Simulation summary

- gas-phase dissociation GeH(vinyl) → GeH + C2H3: CCSD(T)//ωB97X-D3(BJ) (remark: not checked against measurements) bond dissociation energy at 0 K 3.16 eV
- clean (110) surface of NiAl, Cl atom (bonded to Al and 2 Ni of the surface) of reacted SiHCl3 (split into Cl2HSi (on Ni) and Cl (on Al and Ni)), coverage 1.08 per nm²: PBEsol ΔSCF on r2SCAN+rVV10 geometries (remark: its lab check passed, but had no case like this; other products may be lower) Cl 2p3/2 core-level binding energy (CLBE, Fermi-level reference, aligned to one measured peak) 198.96 eV
- tetragonal (P42/nmc) Hf0.5Zr0.5O2 with Ga on 6.25% of the cation sites and compensating vacancies on 1.56% of the O sites, clamped to the polar phase's (111) plane at -1% biaxial strain, in its own lowest orientation, one quasi-random Hf15Zr15Ga2O63 cell: LDA (remark: not checked against measurements; the tetragonal cell is distorted, and is tetragonal only on average) average high-frequency dielectric constant ε∞ 5.29
- wurtzite-structure GaN with 2.08% of its cation sites occupied by B, stress-free, one quasi-random Ga47BN48 cell, uniform polarization reversal through the layered hexagonal structure: r2SCAN+rVV10 (remark: not checked against measurements) activation barrier for ferroelectric switching 481.3 meV per formula unit, ΔE between final and initial polarization states, E_final − E_initial, with dopants kept on their original sites 0.0 meV per formula unit
- reaction Ru(CO)4(g) + 2 [Al(CH3)2Cl]2(g) → RuAl2(s) + 2 Al(CH3)Cl2(g) + 4 CO(g) + 6 CH3(g): RPBE//rev-vdW-DF2 (remark: this method missed its lab check, putting depositions too far uphill) reaction energy from total electronic energies 12.22 eV, ΔG_rxn (200 °C, each gas at 1 bar) 5.28 eV, ΔG_rxn (300 °C, each gas at 1 bar) 4.02 eV, ΔG_rxn (400 °C, each gas at 1 bar) 2.77 eV
- gaseous W(CO)2(NH3)⁻, doublet, anion of: amminedicarbonyltungsten: ωB97X-D3(BJ) q_Hirshfeld(W) -0.27 e, q_Hirshfeld per CO ligand -0.46 e, net charge on the ammine ligand from Hirshfeld population analysis 0.19 e, integrated spin density on the W atom (Hirshfeld partitioning) 0.89, Hirshfeld spin population on each CO ligand 0.00, Hirshfeld spin population of the ammine ligand 0.10
- amorphous In-Ga-Zn oxide (In:Ga:Zn = 5:1:3), H atom (of a hydroxyl; nearest O at 0.966 and 2.49 Å; its O has Ga at 1.90 Å (which has 4 O), Zn at 1.99 Å (4 O)) at interstitial H (charge +1; as a hydroxyl; nearest metals Ga at 2.4 Å, Zn at 2.5 Å, Zn at 2.6 Å, Zn at 3.1 Å and Ga at 3.2 Å): HSE06 on r2SCAN geometries (remark: such values missed their lab check, which had only other elements; a learned potential made the glass; includes a lasting rearrangement of the glass) ²H quadrupole coupling constant C_Q 0.299 MHz, electric field gradient asymmetry parameter 0.06
- a-InZnO (In:Zn = 1:1), O atom (bonded to 2 In and 2 Zn; 3.23 Å from the defect) at an O vacancy holding one H (charge +1; as H on metal; the missing O was bonded to 3 In and 1 Zn; nearest metals In at 2.0 Å, In at 2.3 Å, In at 2.5 Å, Zn at 2.6 Å and Zn at 2.6 Å): r²SCAN (remark: not checked against measurements; a learned potential made the glass; without the cell's charged background, about 0.2 eV higher per unit of positive charge; with the core hole its sign may differ) O 1s binding energy shift without final-state effects, relative to the O average in the defect-free film 0.22 eV, initial-state contribution to the O 1s binding energy shift, referenced to the same atom with no defect present 0.07 eV
- gaseous Nb(NtBu)(NEt2)⁻, doublet, anion of: (tert-butylimido)(diethylamido)niobium: ωB97X-D3(BJ) (remark: a ground state's spin is unsure) smallest niobium–nitrogen internuclear separation (central atom to ligand) 1.781 Å, center-to-ligand d_max(Nb–N) 2.055 Å, θ(N–Nb–N) 131 degrees
- bare W(110), tetrakis(ethylmethylamido)hafnium adsorbed on a full inhibitor layer of bis(dimethylamino)dimethylsilane (bound by SiMe2(NMe2)2 → SiC4H12N* + C2H6N*; 1.3 per nm²), less one molecule per cell,, 1.48 nm² cell, gas at 10 Pa: transition-state theory on rev-vdW-DF2//r2SCAN+rVV10 (remark: not checked against measurements; with estimated vibrations) log₁₀ of the equilibrium fractional surface coverage of the undissociated molecule at 250 °C, reactions excluded -2.4
- amorphous Si3N4, surface groups: 4.3 NH2/nm² + 4.3 NH/nm², reaction N-H* + Hf(OtBu)4 → N-Hf(OtBu)3* + tBuOH (Hf(OtBu)4 = tetrakis(tert-butoxo)hafnium) at a full inhibitor layer of acetylacetone (enol) (bound by Hacac + NH2* → C5H7O2* + NH3; 3.4 per nm²), less one molecule per cell,, 1.16 nm² cell: rev-vdW-DF2//r2SCAN+rVV10 (remark: not checked against measurements; a higher saddle may lie on the way; crowded by its periodic images; its edge-sharing tetrahedra may be unusually reactive; one patch of a glass that a learned potential made; the slab has a lower form) Ea from the adsorbed state 4.16 eV
- Si(100)-(2×1):H with H–Si–Si–H dimers, C atom (in C9H24HfN3; bonded to 3 H and N; one of 3 alike) of the adsorbed product of the step Si-H* + Hf(NEtMe)4 → Si-Hf(NEtMe)3* + HNEtMe, coverage 0.85 per nm²: HSE06 ΔSCF on r2SCAN+rVV10 geometries (remark: its lab check passed, but had no case like this; the product may have lower forms) BE(C 1s) relative to E_vac of the surface prior to adsorption (single-line experimental calibration) 290.37 eV
- amorphous In-Ga oxide (In:Ga = 1:1), O atom (bonded to 1 In and 2 Ga; 2.75 Å from the defect) at interstitial H (charge -1; as H on metal; nearest metals Ga at 1.7 Å, Ga at 2.2 Å, In at 2.3 Å, In at 2.9 Å and Ga at 3.1 Å): LAK on r2SCAN geometries (remark: such values missed their lab check; a learned potential made the glass; usually not the lowest form at this charge; includes a lasting rearrangement of the glass) ¹⁷O quadrupolar coupling constant C_Q 5.15 MHz
- surface reaction CCHC(O)CCHC_ads → CCHC(C)O_ads + CHC_ads over Mo(110): r2SCAN+rVV10//rev-vdW-DF2 (remark: the same calculation in rev-vdW-DF2 missed its lab check) activation energy from the adsorbed reactant 0.63 eV
- ZrN [Fm-3m], F migration by the interstitial mechanism: r2SCAN+rVV10 + harmonic transition-state theory on rescaled r2SCAN geometries and vibrations (remark: not checked against measurements) common logarithm of the diffusion constant in m² s⁻¹ at 100 °C -31.1, common logarithm of the diffusion constant in m² s⁻¹ at 400 °C -20.0, common logarithm of the diffusion constant in m² s⁻¹ at 800 °C -14.8, effective activation energy of diffusivity, −kB d(ln D)/d(1/T), at 400 °C 1.84 eV, log10 of the diffusion pre-exponential factor D0 (m²/s) at 400 °C -6.2
- SiH2F2 on Si-terminated TaSi2(10-12): optB88-vdW//rev-vdW-DF2 (remark: the same calculation in rev-vdW-DF2 missed its lab check on binding energies) G_ads (harmonic), 10 Pa, 200 °C 0.59 eV, G_ads (harmonic), 10 Pa, 300 °C 0.85 eV, G_ads (harmonic), 10 Pa, 400 °C 1.11 eV